Simulation summary

Task: estimate the ωB97M(2) with measured sublimation enthalpies result for the reaction MoCp2Cl2(g) + 2 SiH(CH3)3(g) → Mo(s) + 2 SiCl(CH3)3(g) + 2 CpH(g) (remark: the same calculation in ωB97M-V missed its lab check).
Answer: ΔHr at 298 K -0.87 eV